DFT results

Compound; Symmetry; System; Method; Remark; Eb (positive if bound) [eV]
Cu (copper); #225; Ti_Cu + N_i defect complex, supercell of 108 sites, pair distance 4.09 Å, 1 shared host neighbour, N with 6 neighbouring Cu; r2SCAN; "not checked against measurements; may not be converged with the k-mesh"; 0.017